Calculated properties

PBEsol on r2SCAN+rVV10 geometries predicts that rutile TiO2 with 2 Al for Ti and 1 O vacancy in 8 formula units (lowest arrangement found, (101) film strained 50% of the way to the lattice of RuO2, space group P1, the ideal rutile cell's axes) (remark: not checked against measurements) has an average BEC of Al along a of 3.46 e, a mean Born charge of aluminum in the b direction of 3.43 e, an average dynamical effective charge of aluminum in the c direction of 3.50 e, an average BEC of Ti along a of 5.26 e, a mean Born charge of titanium in the b direction of 5.19 e and an average dynamical effective charge of titanium in the c direction of 6.38 e.
r2SCAN + T-matrix and Boltzmann transport predicts that Cl on C's site in 3C-SiC in F-43m (charge +3, no free-carrier scattering, 1e20 defects/cm³, 300 K, relaxation-time approximation) (remark: this method missed its lab check on dopants that give free carriers; the defect's scattering is probably a little low; may not be converged in the phonon mesh) has a phonon frequency at 50% cumulative lattice thermal conductivity of 2.7 THz and a phonon mean free path at 50% cumulative thermal conductivity of 1300 nm.
DD-PBE0 on r2SCAN geometries gives ruthenium interstitial in amorphous MgSiO3 (q = +3, EF = Eg/2 above the VBM, average of the lowest-energy sites of all cells) (remark: not checked against measurements; a learned potential made the glass) a solution energy referenced to the isolated Ru atom of -1.75 eV.
r2SCAN with half a core hole predicts that an O atom (neighbours Ga at 1.89 Å (which has 4 O), Zn at 2.08 Å (4 O), In at 2.14 Å (6 O), In at 2.40 Å (6 O)) in amorphous oxide with a metal composition of In:Ga:Zn = 4:1:1 (undefected host, quenched structure no. 3, broadening width 1 eV, energies corrected to reproduce the experimental peak in ZnO) (remark: such values missed their lab check; a learned potential made the glass) has an O K-edge onset energy (σ = 0.25 Mb) of 532.30 eV, an absorption-weighted mean photon energy ⟨E⟩ at the O K edge from 528 to 548 eV of 538.37 eV, an O K-edge NEXAFS peak position (1st of 2) of 534.5 eV and a hν at the 2nd of 2 O K-edge absorption maxima of 540.4 eV.
ωB97M-V/SMD//B3LYP-D4 predicts that the second intermediate in the aqueous cleavage of the Si-O bond of SiF3-OSi(OH)3 (a cluster model of SiO2) by HF with H3PO4 (3 further explicit waters, etchant at 1 mol/L, its parts already together, associative path; at this point: adduct) has a WBI(Si–O_leaving) of 0.56, an IAO charge on the central Si atom of 1.98 e and a q_IAO(leaving O) of -1.04 e.
DFT (r2SCAN) predicts that Co at a (20-21)[1-210] STGB in hcp Ru (number of solute atoms per unit GB area = 1.39 nm⁻²) (remark: this method missed its lab check) has an E_seg at the most stable site (reference: most stable site in bulk Ru, negative = bound) of -0.34 eV.
DFT (r2SCAN) gives H interstitial in 1:3:6 (In:Ga:Zn) amorphous In-Ga-Zn oxide (simulation cell of 154 atoms, sample ID 8, Fermi level at the conduction band bottom, energies vs. ½H2) (remark: a learned potential made the glass; the activation energy is too high, to judge by measurements) a formation plus migration energy for long-range diffusion, from the lowest-energy site, charge state +1 of 0.18 eV.
rev-vdW-DF2//r2SCAN+rVV10 gives C2H2 adsorbed on the hydrogen-terminated Si0.5Ge0.5(100) surface with a (2×1) dimer reconstruction and a single H on each dimer atom (coverage 0.82 per nm², reacted: 1 of its C on 1 Ge, 1 of its C on 1 Si, inserted into a surface bond, and in the surface 1 Ge-Si bond opened) (remark: not checked against measurements; one random arrangement of the alloy; other products may be lower) a reactive adsorption energy relative to the gas-phase molecule (negative = exothermic) of -1.81 eV.
CCSD(T) with measured sublimation enthalpies and rev-vdW-DF2's formation energy of the solid gives the reaction TaBr5(g) + 9/2 SiH4(g) → TaSi2(s) + 5/2 SiBr2(g) + 9 H2(g) a 298 K reaction enthalpy of 1.47 eV.
r2SCAN+rVV10 predicts that polar orthorhombic (Pca21) ZrO2 with Sc on 12.5% of the cation sites and Ta on 12.5% of the cation sites (no applied stress, random alloy modelled by one Zr24Sc4Ta4O64 SQS, single-domain, axis convention: 1 the longest axis, 3 parallel to P on the fluorite-referenced branch) (remark: not checked against measurements) has a C44 of 86 GPa, a C55 of 87 GPa and a C66 of 125 GPa.
r2SCAN+rVV10 gives MoCl5 adsorbed on a full inhibitor layer of 1,2-ethanedithiol (bound by ethanedithiol + NH2* → C2H5S2* + NH3; 3.4 per nm²) on amorphous Si3N4 film surface with NH2 and NH site densities of 4.3 and 4.3 nm⁻², respectively (A = 1.16 nm² per cell) (remark: not checked against measurements; one patch of a glass that a learned potential made; the reference layer relaxed to a lower form; the slab has a lower form) a molecular adsorption energy (negative if bound) of -1.07 eV.
transition-state theory on r2SCAN+rVV10 gives the reaction C2H5O* + H2O → EtOH + OH* at a full inhibitor layer of ethanol (bound by EtOH → C2H5O* + ½ H2; 6.7 per nm²) on clean (100)-oriented TiN surface (A = 1.78 nm², P = 10 Pa) (remark: this method missed its lab check on layers' densities and losses; the reference surface relaxed to a lower form) an Arrhenius activation energy of the reaction from the adsorbed state at 250 °C of 0.13 eV, a log10 of the pre-exponential factor for the reaction from the adsorbed state in s⁻¹ at 250 °C of 13.0, a log10 of the first-order rate constant for reaction of the adsorbed species, in s⁻¹, at 250 °C of 11.8, a −kB d ln k_des/d(1/T) of the gaseous product at 250 °C of 1.32 eV, a log10 of the frequency factor for desorption of the gaseous product in s⁻¹ at 250 °C of 18.2 and a log10 k in s⁻¹ for the product desorption step at 250 °C of 5.5.
DFT (r2SCAN) predicts that an In atom (bonded to 6 O; 3.87 Å from the defect) at an O vacancy holding two H (charge +2; as one H on metal and a hydroxyl; the missing O was bonded to 2 In and 1 Ga; nearest metals Ga at 1.9 Å, In at 2.0 Å, In at 2.3 Å, Ga at 3.3 Å and Zn at 3.6 Å) in melt-quenched amorphous InGaZnO4 (quench rate 3 K/ps) (remark: such values missed their lab check, which had only other elements; a learned potential made the glass) has a C_Q (e²qQ/h) of ¹¹⁵In of 193 MHz and an EFG tensor asymmetry of 0.21.
optB88-vdW//rev-vdW-DF2 gives MoH(CO)(ads) → MoH(ads) + CO(ads) on Mo(110) (remark: this method puts whole depositions too far uphill) a ΔrE for separately adsorbed species of 0.50 eV.
r2SCAN + T-matrix and Boltzmann transport predicts that the point defect Mg_Ga in GaSb (defects of charge -1 at 1 × 10²⁰ cm⁻³, no scattering by free electrons or holes) (remark: this method missed its lab check on dopants that give free carriers; the defect's scattering is probably a little low) has a reduction in lattice thermal conductivity at 300 K of 38 % and an increase in thermal resistivity at 300 K of 17 m K/kW.
PBEsol on HSE06 geometries gives the model's 16 O atoms bonded to four Hf in the amorphous HfO2 in a stack of amorphous InGaZnO4 capped with amorphous HfO2 (remark: atoms' shifts narrowly missed their lab check; one small model of the interface; the band offset between the layers probably has the wrong sign) an average initial-state binding-energy shift ΔEB of the O 1s level from its mean in the interior of the amorphous InGaZnO4 of -0.63 eV, a minimum initial-state O 1s core-level shift relative to the mean line inside the amorphous InGaZnO4 of -0.96 eV and a highest O 1s core-level BE shift excluding final-state effects, referenced to the mean line inside the amorphous InGaZnO4 of -0.33 eV.